DFT results

GGA-PBEsol run on BaSr3Ca2S6 (space group Cm) finished: average volume per atom = 26.0 Å^3/atom
PET-MAD-S 1.6+D3(BJ) (machine-learned potential) run on In3GaN2As2 (space group Cm, No. 8), biaxially strained by +1% in the (010) plane finished: average volume per atom = 19.9 Å^3/atom